Computed values

silicon, Bi_Si–C_Si center, charge 0, spin 1/2, about C3v symmetry, nucleus: Si with 4 Si at 2.35 to 2.36 Å, 5.6 Å from the atom with the most spin, mean of 3 alike; hybrid DFT (HSE06) (remark: the isotropic part lacks core polarization); eigenvalue of A(²⁹Si) closest to zero -15.6 MHz; median-magnitude eigenvalue of A(²⁹Si) -15.9 MHz; ²⁹Si A-tensor eigenvalue of greatest magnitude -18.0 MHz
zinc-blende silicon carbide, Ag_Si center, 3C polytype, charge 0, spin 3/2, about Td symmetry, nucleus: Si with 4 C at 1.88 to 1.89 Å, 6.18 Å from the atom with the most spin, mean of 12 alike; hybrid DFT (HSE06) (remark: the isotropic part lacks core polarization); eigenvalue of A(²⁹Si) closest to zero -0.28 MHz; median-magnitude eigenvalue of A(²⁹Si) -0.34 MHz; ²⁹Si A-tensor eigenvalue of greatest magnitude -1.32 MHz